Calculated properties

We ran PBEsol on a (10-10) thin film of Hf6Sb2As (about 13 Å thick (on the ordered crystal's own axes), with Nb for the outermost Hf) and found that its mean distance to the nearest neighbour is 2.761 Å, its height between the outermost atoms is 10.98 Å and its distance from a replaced site to the nearest atom of the rest of the film is 2.630 Å.
We ran MACE-MPA-0 (machine-learned potential) on rhombohedral Cs3K2LiBi2 (space group R-3m) and found that its shear modulus (Hill average) is 5.69 GPa, its Young's modulus (Hill average) is 14.69 GPa, its elastic constant C11 is 20.44 GPa, its elastic constant C12 is 8.16 GPa, its elastic constant C13 is 4.21 GPa and its elastic constant C33 is 32.04 GPa.
When Nb2WRh3Al6 (space group Cmmm) is calculated with PET-OMat-S (machine-learned potential), the energy of formation is -0.6 eV per atom.
When the (11-20) face of rhombohedral LiLa2TaO6 (space group R-3) (11.3 Å film) is calculated with PBEsol (remark: doubtful: the cells may differ in a second way, such as a distortion that only some of them made, so their differences needn't come from the stated change), the mean distance to the nearest neighbour is 2.011 Å, the distance between the film's outermost nuclei is 11.33 Å and the shortest distance between two atoms is 1.804 Å.
We ran MS-PBEl on the (11-20) face of trigonal RuRh2 (space group P-3m1) (5.3 Å film) (remark: doubtful) and found that its density of states within about 0.2 eV of the Fermi level is 1.662 states/eV per atom.
When Y substituting for Ti in 1T-TiS2 (space group P-3m1) (1 in 9) is calculated with SevenNet-l3i5+D3(BJ) (machine-learned potential), the substitution energy is 0.1 eV.
When the (110) face of cubic TaFe (space group Pm-3m) (4.3 Å film) is calculated with r2SCAN (remark: doubtful), the work function is 4.5 eV.
When a sodium substitutional on calcium in cubic Laves phase CaPd2 (25% Na) is calculated with r2SCAN, the density of states within about 0.4 eV of the Fermi level is 0.430 states/eV per atom.